First-principles data

At the r2SCAN+rVV10 level, a Co(0001) coating on rhombohedral perovskite-structured LaAlO3(10−10) shows an interface spacing of 1.54 Å.
At the r2SCAN+rVV10 level, an Au(111) coating on Ga2O3(100) (β-gallia type) shows an interface spacing of 2.69 Å.
According to r2SCAN+rVV10, a V(110) coating on TiO2(110) (brookite type) has an interface spacing of 1.09 Å.
At the r2SCAN+rVV10 level, a La(111) coating on fluorite-structured CaF2(111) shows an interface spacing of 2.53 Å.
At the r2SCAN+rVV10 level, an Au(111) coating on HfO2(101) (tetragonal zirconia type) shows an interface spacing of 2.35 Å.
At the r2SCAN+rVV10 level, a Pd(001) coating on HfO2(111) (baddeleyite type) shows an interface spacing of 1.58 Å.
According to r2SCAN+rVV10, Ni(001) on ZnWO4(010) (wolframite structure) has an interface spacing of 1.75 Å.
At the r2SCAN+rVV10 level, Mo(110) on CaTiO3(001) (orthorhombic perovskite structure) shows an interface spacing of 1.44 Å.
According to r2SCAN+rVV10, a Ni(001) coating on rutile-structured SnO2(100) has an interface spacing of 1.34 Å.
At the r2SCAN+rVV10 level, V(110) on MgAl2O4(001) (spinel structure) shows an interface spacing of 1.88 Å.
At the r2SCAN+rVV10 level, a Bi(0001) coating on TiO2-terminated cubic perovskite-structured SrTiO3(001) shows an interface spacing of 3.03 Å.
According to r2SCAN+rVV10, a Ru(0001) coating on TiO2(101) (anatase type) has an interface spacing of 1.75 Å.
At the r2SCAN+rVV10 level, a Bi(0001) coating on monoclinic tungsten trioxide-structured WO3(001) shows an interface spacing of 1.78 Å.
According to r2SCAN+rVV10, an Ag(111) coating on scheelite-structured BaWO4(001) has an interface spacing of 2.55 Å.
According to r2SCAN+rVV10, Ag(001) on YF3(010) (β-YF3 structure) has an interface spacing of 2.55 Å.
At the r2SCAN+rVV10 level, a Pd(111) coating on rhombohedral perovskite-structured LaAlO3(10−14) shows an interface spacing of 1.90 Å.
According to r2SCAN+rVV10, Al(111) on LiCl(001) (rock salt structure) has an interface spacing of 3.52 Å.
According to r2SCAN+rVV10, a Pd(001) coating on TiO2(110) (rutile type) has an interface spacing of 1.83 Å.
At the r2SCAN+rVV10 level, a Cd(0001) coating on rock salt-structured CaO(110) shows an interface spacing of 2.65 Å.
According to r2SCAN+rVV10, Sn(100) on YVO4(110) (zircon structure) has an interface spacing of 2.45 Å.
According to r2SCAN+rVV10, Ag(111) on HfO2(−111) (baddeleyite structure) has an interface spacing of 2.06 Å.
According to r2SCAN+rVV10, a Pd(001) coating on lithium niobate-structured LiNbO3(11−20) has an interface spacing of 1.90 Å.
According to r2SCAN+rVV10, a Ru(0001) coating on spinel-structured MgGa2O4(001) has an interface spacing of 2.21 Å.
According to r2SCAN+rVV10, a Bi(0001) coating on lithium niobate-structured LiNbO3(11−20) has an interface spacing of 2.45 Å.
At the r2SCAN+rVV10 level, a V(110) coating on HfO2(101) (tetragonal zirconia type) shows an interface spacing of 1.30 Å.
At the r2SCAN+rVV10 level, Pt(111) on ZrO2(100) (polar orthorhombic hafnia structure) shows an interface spacing of 1.92 Å.
At the r2SCAN+rVV10 level, a Pt(111) coating on TiO2(100) (rutile type) shows an interface spacing of 1.95 Å.
At the r2SCAN+rVV10 level, a Rh(111) coating on scheelite-structured SrMoO4(001) shows an interface spacing of 2.02 Å.
According to r2SCAN+rVV10, a Cu(111) coating on B-type pentoxide-structured Ta2O5(111) has an interface spacing of 1.67 Å.
According to r2SCAN+rVV10, a Co(0001) coating on rhombohedral trifluoride-structured AlF3(11−20) has an interface spacing of 2.56 Å.
According to r2SCAN+rVV10, an Au(111) coating on scheelite-structured CaWO4(112) has an interface spacing of 1.98 Å.
According to r2SCAN+rVV10, a Fe(110) coating on TiO2(101) (anatase type) has an interface spacing of 1.55 Å.